Relaxed structures from a DFT study of randomly placed W atoms on Zr sites in ZrN (Fm-3m); 2.9 per 100 lattice sites, or 6% of the Zr sites

They can include metastable forms, forms that only their symmetry keeps from distorting, and reference structures, such as a clean host or a free molecule. Many lattices were held, and may come from another functional. Learned potentials proposed many of the starting structures, and made any amorphous part.

A periodic cell (104 N, 6 W and 98 Zr atoms), relaxed in PBEsol with the lattice free:
208
Lattice="6.8201 -9.0793 6.8101 -11.3318 -6.7879 -0.0063 4.5405 -6.8111 -11.3461" pbc="T T T"
N -4.512 -15.826 -9.076
W -4.563 -13.553 -9.081
N -2.301 -13.62 -9.087
Zr 0.024 -13.606 -9.075
Zr -2.27 -11.351 -9.075
N -4.52 -11.32 -9.095
N -0.007 -11.329 -9.082
Zr 2.263 -11.339 -9.072
N -2.268 -9.071 -9.075
Zr 0.004 -9.055 -9.064
N 2.281 -9.068 -9.062
Zr 4.567 -9.053 -9.069
Zr 2.239 -6.802 -9.063
N 4.531 -6.805 -9.092
N -0.074 -18.236 -6.797
W -2.306 -18.04 -6.794
Zr -4.487 -15.891 -6.831
Zr -0.011 -15.881 -6.818
N 2.272 -15.896 -6.797
N -2.252 -15.841 -6.806
N -4.532 -13.62 -6.833
Zr -2.28 -13.6 -6.829
N 0.001 -13.618 -6.795
Zr 2.285 -13.619 -6.801
N 4.568 -13.61 -6.812
Zr 6.832 -13.6 -6.807
N -2.259 -11.35 -6.811
Zr 0.022 -11.35 -6.814
N -6.8 -11.326 -6.822
Zr -4.531 -11.346 -6.841
N 2.3 -11.332 -6.796
Zr 4.549 -11.344 -6.806
N 6.813 -11.346 -6.811
N -4.522 -9.072 -6.817
Zr -2.261 -9.069 -6.818
Zr 2.258 -9.05 -6.818
N 4.554 -9.073 -6.801
N 0.001 -9.041 -6.803
W 0.047 -6.801 -6.791
N 2.28 -6.809 -6.8
Zr 4.569 -6.81 -6.827
Zr 2.254 -4.56 -6.82
Zr 0.042 -22.649 -4.551
N 0.027 -20.404 -4.576
Zr 0.003 -18.151 -4.563
N -2.239 -18.139 -4.562
N -4.513 -15.872 -4.558
Zr -2.235 -15.896 -4.556
Zr 6.831 -15.87 -4.573
Zr 9.115 -13.598 -4.576
N -4.521 -11.332 -4.558
Zr 6.844 -11.349 -4.557
N -6.794 -9.062 -4.559
N -4.515 -6.801 -4.553
Zr -2.233 -6.801 -4.563
N 0.013 -6.815 -4.555
Zr 0.014 -4.562 -4.556
Zr 2.266 -20.426 -4.535
N 2.268 -18.159 -4.542
Zr 4.549 -18.149 -4.526
N 6.824 -18.147 -4.529
N 0.009 -15.891 -4.521
Zr 2.261 -15.887 -4.53
N 4.546 -15.881 -4.53
N 9.106 -15.87 -4.532
Zr -4.513 -13.607 -4.516
N -2.243 -13.623 -4.546
Zr 0.017 -13.627 -4.515
N 2.283 -13.606 -4.534
Zr 4.551 -13.615 -4.531
N 6.836 -13.607 -4.533
Zr -6.793 -11.339 -4.54
Zr -2.247 -11.337 -4.543
N 0.019 -11.339 -4.532
Zr 2.276 -11.32 -4.517
N 4.556 -11.342 -4.532
Zr -4.521 -9.061 -4.548
N -2.241 -9.061 -4.55
Zr 0.029 -9.058 -4.545
N 2.279 -9.067 -4.527
Zr 4.533 -9.074 -4.531
Zr 2.257 -6.822 -4.544
N 4.531 -6.816 -4.544
N 2.273 -4.56 -4.546
Zr 0.051 -20.448 -2.266
N 0.022 -18.152 -2.296
Zr -2.221 -18.121 -2.266
Zr 2.268 -18.103 -2.275
Zr -4.505 -15.876 -2.279
N -2.23 -15.869 -2.285
W 0.003 -15.916 -2.28
N 2.271 -15.879 -2.271
Zr 4.598 -15.879 -2.253
Zr 2.278 -13.654 -2.27
N -4.518 -13.606 -2.274
Zr -2.237 -13.617 -2.272
N 0.019 -13.637 -2.267
N 4.551 -13.607 -2.265
Zr 6.822 -13.632 -2.26
N 9.1 -13.608 -2.288
N 2.286 -11.355 -2.269
N 6.824 -11.359 -2.282
N -6.79 -11.345 -2.272
Zr -4.52 -11.33 -2.272
N -2.233 -11.347 -2.272
Zr 0.046 -11.3 -2.268
Zr 4.534 -11.328 -2.263
N -9.058 -9.051 -2.27
Zr -6.786 -9.07 -2.268
N -4.512 -9.064 -2.267
Zr -2.261 -9.075 -2.28
N 0.041 -9.069 -2.283
W 2.275 -9.114 -2.293
N 4.534 -9.076 -2.271
N 2.283 -6.857 -2.285
N -6.812 -6.797 -2.267
Zr -4.525 -6.8 -2.278
N -2.245 -6.802 -2.285
Zr 0.03 -6.814 -2.256
Zr 4.532 -6.822 -2.261
Zr -2.275 -4.527 -2.278
N 0 -4.53 -2.285
Zr 2.273 -4.533 -2.267
Zr 0.006 -2.273 -2.263
N 6.829 -15.882 -2.246
N -2.231 -18.15 -0.019
Zr 0.042 -18.127 -0.034
N -4.508 -15.879 0.011
Zr -2.228 -15.873 -0.009
N 0.027 -15.869 -0.025
Zr 2.262 -15.881 -0.013
N 4.596 -15.883 -0.001
Zr -4.515 -13.613 -0.029
N -2.24 -13.61 0.009
Zr 0.025 -13.615 -0.021
N 2.294 -13.605 -0.006
Zr 4.564 -13.622 -0.003
N 6.819 -13.636 -0.003
N 4.548 -11.352 -0.007
Zr -6.796 -11.329 -0.021
N -4.525 -11.339 0.022
Zr -2.249 -11.342 -0.003
N 0.021 -11.346 -0.009
Zr 2.284 -11.322 -0.018
Zr 6.818 -11.335 -0.007
Zr -9.063 -9.055 0.017
N -6.8 -9.054 0.015
Zr -4.531 -9.067 0.015
N -2.246 -9.066 0
Zr 0.034 -9.079 -0.017
N 2.287 -9.064 -0.032
Zr 4.542 -9.082 -0.006
N -9.07 -6.794 0.022
Zr -6.82 -6.788 0.004
N -4.539 -6.799 -0.003
Zr -2.257 -6.796 -0.007
N 0.011 -6.814 -0.016
Zr 2.281 -6.808 -0.012
N 4.543 -6.813 0.017
N -6.817 -4.529 0.002
Zr -4.535 -4.532 0.003
N -2.261 -4.53 0
Zr 0.016 -4.537 -0.008
N 2.277 -4.538 0.016
Zr -2.266 -2.26 0.011
N 0.002 -2.245 0.006
Zr -2.249 -18.147 2.256
N -2.248 -15.868 2.269
Zr 0.021 -15.876 2.288
Zr -4.518 -15.843 2.298
N -4.52 -13.601 2.288
Zr -2.274 -13.596 2.291
N 0.006 -13.609 2.256
Zr 2.289 -13.619 2.261
N 4.565 -13.616 2.26
Zr -4.548 -11.355 2.317
N -6.792 -11.322 2.305
N -2.27 -11.341 2.271
Zr 0.017 -11.336 2.262
N 2.286 -11.337 2.259
Zr 4.556 -11.342 2.259
N 6.817 -11.345 2.269
Zr -6.8 -9.077 2.289
N -4.542 -9.078 2.281
Zr -2.273 -9.079 2.28
N 0.009 -9.068 2.26
Zr 2.292 -9.055 2.296
N 4.559 -9.06 2.267
N -2.266 -6.805 2.267
Zr 0.008 -6.799 2.25
N 2.291 -6.792 2.266
Zr 4.565 -6.785 2.306
Zr 2.3 -4.555 2.289
N 0.014 -4.515 2.268
N -4.527 -15.884 4.549
Zr -2.278 -15.841 4.526
W -4.44 -13.676 4.528
Zr 0.019 -13.604 4.536
N 2.271 -13.606 4.542
Zr -2.279 -11.351 4.54
N -0.013 -11.336 4.54
Zr 2.277 -11.333 4.539
N 4.553 -11.325 4.542
Zr 0.017 -9.068 4.539
N 2.291 -9.057 4.534
Zr 4.561 -9.064 4.538
N 4.639 -6.705 4.538
N -2.236 -13.595 4.554

A periodic cell (104 N, 6 W and 98 Zr atoms), relaxed in PBEsol with the lattice free:
208
Lattice="-11.3326 -0.0018 -6.7918 -4.5449 9.0824 9.078 4.5454 9.0786 -9.074" pbc="T T T"
Zr -4.521 9.046 -13.635
N -6.794 9.077 -13.595
N -6.798 6.799 -11.345
Zr -4.527 6.813 -11.324
Zr -9.056 6.859 -11.299
Zr -6.804 9.073 -11.315
N -4.526 9.079 -11.346
Zr -2.251 9.075 -11.323
N 0.004 9.069 -11.306
N -6.813 11.343 -11.315
Zr -4.532 11.346 -11.335
N -9.057 13.595 -11.302
W -9.082 9.019 -9.179
Zr -9.059 4.518 -9.082
N -6.8 4.544 -9.078
N -9.059 6.808 -9.05
Zr -6.809 6.824 -9.064
N -4.521 6.81 -9.083
Zr -2.231 6.826 -9.076
N -6.832 9.078 -9.064
Zr -4.531 9.083 -9.061
N -2.24 9.077 -9.07
N 2.27 9.08 -9.056
N -4.539 11.346 -9.071
Zr -2.244 11.328 -9.062
N -6.821 13.605 -9.052
W 0.019 9.073 -9.049
N -9.067 11.261 -8.971
Zr -6.842 11.333 -9.038
Zr -9.082 13.61 -9.048
N -9.065 9.151 -6.91
Zr -9.07 2.284 -6.783
N -6.801 2.26 -6.81
N -9.065 4.539 -6.811
Zr -6.797 4.547 -6.803
N -4.527 4.538 -6.795
Zr -2.257 4.539 -6.801
N -11.326 6.832 -6.792
Zr -9.066 6.801 -6.798
N -6.804 6.834 -6.802
Zr -4.528 6.81 -6.819
N -2.249 6.812 -6.802
Zr 0.015 6.833 -6.819
N 2.282 6.801 -6.799
Zr -11.293 9.109 -6.81
Zr -6.843 9.114 -6.813
N -4.54 9.078 -6.797
Zr -2.245 9.082 -6.82
N 0.004 9.086 -6.8
Zr 2.254 9.077 -6.824
Zr -4.516 11.35 -6.804
N -2.262 11.347 -6.791
Zr -0.003 11.339 -6.799
N 2.26 11.346 -6.784
N -11.301 11.355 -6.796
N -6.829 11.355 -6.797
Zr -11.288 13.602 -6.784
Zr -6.831 13.601 -6.795
N -4.543 13.619 -6.791
Zr -2.255 13.615 -6.786
N -9.058 13.687 -6.817
N -11.324 15.865 -6.801
N -6.851 15.868 -6.792
W -9.107 16.011 -6.788
Zr -11.296 18.127 -6.788
W -9.07 11.36 -6.712
N 2.279 9.099 -4.581
Zr -6.82 11.354 -4.554
Zr -9.061 13.595 -4.577
N -9.061 15.868 -4.559
Zr -11.344 2.271 -4.521
N -9.064 2.256 -4.535
Zr -6.786 2.266 -4.526
N -4.522 2.267 -4.521
N -11.35 4.536 -4.518
N -6.8 4.539 -4.528
Zr -4.526 4.542 -4.521
N -2.246 4.541 -4.532
Zr 0.03 4.51 -4.533
Zr -9.074 4.551 -4.534
Zr -11.337 6.81 -4.52
N -9.065 6.839 -4.534
Zr -6.799 6.811 -4.536
N -4.535 6.812 -4.537
Zr -2.263 6.822 -4.53
N 0.014 6.801 -4.542
N -11.334 9.087 -4.536
Zr -9.077 9.109 -4.547
N -6.807 9.083 -4.545
Zr -4.529 9.08 -4.529
N -2.244 9.092 -4.541
Zr 0.036 9.072 -4.498
N -9.069 11.349 -4.505
N -4.535 11.349 -4.532
Zr 2.252 11.348 -4.522
Zr -11.32 11.353 -4.538
Zr -2.245 11.359 -4.522
N 0.008 11.394 -4.523
N -11.324 13.618 -4.539
N -6.799 13.619 -4.535
Zr -4.546 13.618 -4.533
N -2.209 13.614 -4.528
W 0.069 13.658 -4.511
Zr -11.319 15.886 -4.549
Zr -6.804 15.885 -4.537
N -4.531 15.889 -4.518
N -6.797 2.264 -2.255
N -2.259 2.263 -2.254
Zr 0.015 2.267 -2.285
N -9.089 4.533 -2.254
Zr -6.813 4.54 -2.252
Zr -2.266 4.532 -2.262
N 0.008 4.549 -2.27
Zr -9.074 6.802 -2.267
N -6.8 6.811 -2.262
Zr -4.528 6.804 -2.256
N -2.252 6.81 -2.258
Zr 0.022 6.832 -2.264
Zr -11.354 9.096 -2.26
N -9.079 9.082 -2.27
Zr -6.803 9.077 -2.268
N -4.52 9.081 -2.262
Zr -2.262 9.082 -2.264
N 0.036 9.093 -2.267
N -6.808 11.347 -2.273
Zr 0.043 11.347 -2.257
N -11.378 11.351 -2.273
Zr -9.064 11.354 -2.262
Zr -4.525 11.362 -2.254
N -2.236 11.351 -2.258
N -13.599 13.616 -2.254
Zr -11.346 13.607 -2.268
N -9.075 13.623 -2.278
Zr -6.804 13.625 -2.262
N -4.524 13.631 -2.262
Zr -2.242 13.623 -2.271
N 0.011 13.603 -2.28
N -6.793 15.895 -2.265
N -2.252 15.89 -2.263
Zr 0.019 15.863 -2.258
Zr -4.529 2.25 -2.236
Zr -11.339 4.538 -2.245
N -4.541 4.527 -2.248
N -11.358 6.82 -2.246
N -13.604 9.089 -2.234
Zr -4.524 15.894 -2.247
N -4.542 2.245 0.019
Zr -2.292 2.258 0.012
N -0.01 2.259 -0.006
Zr -9.085 4.54 0.021
N -6.801 4.525 0.019
N -2.271 4.525 0.022
Zr -4.531 4.55 0
Zr -0.001 4.551 -0.002
Zr -11.362 6.8 0.03
N -9.084 6.812 0.007
Zr -6.81 6.805 0.014
N -4.541 6.805 0.025
Zr -2.263 6.803 0.011
Zr -13.608 9.068 0.015
N -11.353 9.077 0.009
Zr -9.083 9.077 0.018
N -6.802 9.079 0.007
Zr -4.524 9.083 0.01
N -2.245 9.082 0.019
N -13.609 11.344 -0.007
Zr -11.36 11.35 -0.011
N -9.078 11.346 -0.009
Zr -6.795 11.355 0.007
N -4.523 11.35 0.024
Zr -2.268 11.356 -0.01
Zr -9.074 13.616 0.01
N -6.797 13.633 0.01
Zr -4.523 13.605 0.01
N -2.242 13.632 0.008
N -4.52 15.911 0.006
Zr -2.284 15.905 -0.003
N -13.613 6.792 0.051
N -4.545 4.521 2.311
Zr -2.293 4.542 2.304
Zr -9.061 6.807 2.285
N -6.808 6.807 2.285
Zr -4.549 6.781 2.303
N -2.281 6.824 2.291
N -13.616 9.122 2.268
Zr -11.373 9.053 2.282
N -9.092 9.081 2.285
Zr -6.805 9.075 2.282
N -4.533 9.069 2.283
Zr -2.263 9.104 2.303
N -6.79 11.348 2.283
N -2.251 11.35 2.294
Zr -9.07 11.355 2.272
Zr -4.511 11.355 2.296
N -4.529 13.636 2.28
Zr -2.258 13.6 2.283
Zr -6.806 6.791 4.549
Zr -2.3 6.756 4.542
Zr -9.079 9.078 4.532
Zr -4.516 9.113 4.545
N -4.532 11.342 4.544
W -2.298 11.363 4.545
N -4.55 6.815 4.56
N -11.351 9.078 4.556
N -6.794 9.069 4.563
Zr -6.823 11.345 4.552
Zr -6.822 9.078 6.843
N -4.541 9.066 6.811

A periodic cell (104 N, 6 W and 98 Zr atoms), relaxed in PBEsol with the lattice free:
208
Lattice="-0.0006 -9.0638 9.0563 -4.5466 9.0986 9.0914 -13.6105 -2.2677 -2.2649" pbc="T T T"
N -13.618 -2.265 0.003
Zr -11.345 -2.258 0.009
Zr -6.81 -2.267 0.041
N -9.076 -2.25 0.015
Zr -9.051 0.012 0.017
N -6.807 0 0.019
Zr -4.561 0.004 0.024
W -6.836 0.165 2.232
N -13.608 -4.544 2.269
Zr -11.354 -4.529 2.271
N -9.048 -4.519 2.293
Zr -13.606 -2.264 2.277
N -11.32 -2.254 2.277
Zr -9.033 -2.266 2.275
Zr -4.586 -2.291 2.262
N -2.296 -2.277 2.269
N -6.81 -2.216 2.276
N -13.601 0.014 2.274
Zr -11.351 0.019 2.266
N -9.05 0.003 2.268
N -4.592 -0.014 2.271
Zr -2.262 0.007 2.261
Zr -9.048 2.246 2.268
Zr -4.569 2.259 2.262
N -13.599 -6.801 4.53
Zr -11.314 -6.797 4.549
N -9.061 -6.778 4.529
Zr -6.831 -6.765 4.525
Zr -13.609 -4.535 4.537
Zr -9.053 -4.527 4.535
N -6.799 -4.53 4.534
Zr -4.544 -4.546 4.514
N -2.284 -4.549 4.527
N -13.613 -2.257 4.544
Zr -11.335 -2.268 4.543
Zr -6.81 -2.279 4.509
N -4.54 -2.275 4.525
Zr -2.268 -2.251 4.53
N -15.88 0.016 4.54
Zr -13.601 0.017 4.544
N -11.33 0.012 4.544
Zr -9.055 0.008 4.524
N -6.813 -0.004 4.484
Zr -4.573 0 4.516
N -2.286 -0.005 4.528
Zr -15.886 2.287 4.549
Zr -11.339 2.292 4.535
N -9.073 2.288 4.521
Zr -6.81 2.271 4.518
N -4.54 2.274 4.529
Zr -2.266 2.267 4.532
N -2.271 4.543 4.545
N -11.329 -4.534 4.553
N -9.07 -2.266 4.563
N -13.618 2.282 4.55
N -15.888 4.554 4.555
Zr -13.61 4.551 4.55
W -9.062 -6.908 6.729
N -13.6 -9.063 6.78
N -9.075 -9.089 6.825
Zr -11.32 -9.042 6.798
Zr -6.833 -9.043 6.79
Zr -13.632 -6.792 6.798
N -11.308 -6.787 6.799
N -6.825 -6.791 6.794
Zr -4.509 -6.792 6.773
N -2.276 -6.801 6.767
N -9.07 -4.662 6.804
N -13.586 -4.527 6.803
Zr -11.295 -4.532 6.835
Zr -6.851 -4.532 6.827
N -4.56 -4.536 6.781
Zr -2.271 -4.544 6.777
Zr -13.607 -2.257 6.812
N -11.337 -2.266 6.82
Zr -9.072 -2.304 6.848
N -6.813 -2.269 6.797
Zr -4.548 -2.265 6.794
N -2.27 -2.269 6.794
Zr -15.885 0.013 6.81
N -13.616 0.018 6.814
Zr -11.346 0.001 6.823
N -9.075 -0.015 6.811
Zr -6.807 0.001 6.825
N -4.54 0.01 6.792
Zr -2.277 0.007 6.805
N -15.885 2.284 6.817
Zr -13.607 2.293 6.83
N -11.343 2.278 6.822
Zr -9.085 2.283 6.809
N -6.818 2.278 6.801
Zr -4.55 2.279 6.805
Zr -15.885 4.558 6.818
N -13.621 4.579 6.841
Zr -11.354 4.557 6.801
N -9.083 4.558 6.813
Zr -6.811 4.559 6.811
N -4.539 4.552 6.811
Zr -13.614 6.835 6.838
N -11.347 6.836 6.839
Zr -9.083 6.827 6.826
N -2.288 -9.067 9.047
Zr -11.288 -6.771 9.042
N -4.567 -6.793 9.045
N -9.071 -6.708 8.986
W -9.083 -4.422 8.958
Zr -0.014 -9.064 9.051
Zr -13.61 -9.047 9.054
N -11.327 -9.041 9.061
N -13.584 -6.783 9.064
Zr -6.854 -6.808 9.068
Zr -2.276 -6.801 9.07
Zr -13.625 -4.519 9.072
N -11.308 -4.523 9.08
N -6.847 -4.542 9.054
Zr -4.524 -4.523 9.058
N -2.274 -4.527 9.053
Zr -11.299 -2.282 9.088
Zr -6.859 -2.278 9.075
N -4.564 -2.253 9.068
Zr -15.883 -2.239 9.08
N -13.587 -2.249 9.08
Zr -2.269 -2.247 9.062
N -15.897 0.024 9.082
Zr -13.616 0.02 9.085
N -11.346 0.02 9.094
Zr -9.082 0.004 9.086
N -6.816 0.003 9.084
Zr -4.547 0.017 9.071
N -2.274 0.018 9.074
Zr -15.9 2.287 9.094
N -13.618 2.301 9.107
Zr -11.348 2.315 9.101
N -9.084 2.265 9.094
Zr -6.815 2.288 9.072
N -4.544 2.281 9.088
N -15.878 4.564 9.093
Zr -13.596 4.572 9.12
N -11.35 4.573 9.133
Zr -9.103 4.55 9.098
N -6.829 4.559 9.097
Zr -4.553 4.552 9.087
N -9.089 6.827 9.079
Zr -6.823 6.831 9.1
N -4.548 6.827 9.085
N -9.08 -2.27 9.213
Zr -13.604 -6.776 11.329
N -11.32 -6.76 11.315
N -2.291 -6.792 11.32
N -6.812 -6.729 11.315
Zr -15.872 -4.51 11.347
N -13.585 -4.508 11.339
Zr -11.297 -4.48 11.327
Zr -6.865 -4.49 11.301
N -4.562 -4.526 11.326
Zr -2.269 -4.52 11.328
N -9.078 -4.431 11.252
N -6.817 -2.26 11.328
N -15.893 -2.241 11.348
Zr -13.636 -2.242 11.341
N -11.295 -2.228 11.347
Zr -4.529 -2.248 11.338
N -2.275 -2.248 11.338
N -4.563 0.024 11.341
N -9.09 0.055 11.339
W -9.03 -2.143 11.45
Zr -15.866 0.024 11.354
N -13.607 0.043 11.365
Zr -11.335 -0.004 11.361
Zr -6.846 -0.003 11.35
N -15.885 2.298 11.368
Zr -13.601 2.324 11.351
N -11.341 2.294 11.36
Zr -9.078 2.318 11.37
N -6.821 2.269 11.38
Zr -4.564 2.293 11.371
W -11.349 4.501 11.397
N -9.105 4.55 11.353
Zr -6.807 4.537 11.378
N -4.561 4.556 11.353
Zr -4.554 6.827 11.356
N -11.34 -4.505 13.597
Zr -9.079 -4.499 13.599
N -6.815 -4.505 13.578
Zr -4.549 -4.507 13.593
Zr -15.884 -2.232 13.616
N -13.608 -2.232 13.617
Zr -11.338 -2.244 13.604
N -9.092 -2.242 13.635
Zr -6.848 -2.246 13.577
N -4.559 -2.232 13.605
N -15.903 0.036 13.621
N -11.34 0.047 13.63
Zr -9.061 0.025 13.591
Zr -4.557 0.046 13.61
Zr -13.622 0.055 13.649
N -6.808 0.06 13.603
N -9.089 2.291 13.615
W -6.853 2.312 13.62
N -4.583 2.293 13.618
Zr -4.565 4.542 13.62
N -15.893 -2.225 15.886
N -6.818 -2.229 15.863
Zr -4.552 -2.237 15.873
N -9.102 0.039 15.88
Zr -6.819 0.048 15.86
N -4.548 0.033 15.875
Zr -4.569 2.303 15.868
